* low-density a-InGaZnO<sub>4</sub> (ρ = 5.24 g/cm³), O atom (bonded to 2 In and 1 Zn at 1.91 to 2.05 Å), quenched, defect-free, sample ID 8: HSE06 on r2SCAN geometries (remark: such values missed their lab check; a learned potential made the glass) NQCC C_Q for ¹⁷O 6.00 MHz